DFT results

r2SCAN+rVV10 gives monoclinic GdKSiSe₄ in No. 4 a theoretical band gap of 2.44 eV.